Simulation summary

PBEsol on HSE06 geometries predicts that a defect pair of aluminum incorporated on the hafnium sublattice and fluorine incorporated on the oxygen sublattice (AlHf–FO) in HfO2 (hafnium(IV) oxide) [Pca2_1] (charge -1, spin 1/2, on the O site with 3 Hf at a mean 2.10 Å, about C1 symmetry, nucleus: Hf with 7 O at 2.04 to 2.27 Å, 5.94 Å from the atom with the most spin) (remark: hardly checked against measurements for such a metal; this charge is never the stable one; the electron may be partly the host's own; the orbital term is left out, and may be large; the isotropic part lacks core polarization) has an isotropic component of the ¹⁷⁷Hf hyperfine tensor of 14.6 MHz and a ¹⁷⁷Hf anisotropic hyperfine parameter b (A∥ = a + 2b) of 0.41 MHz.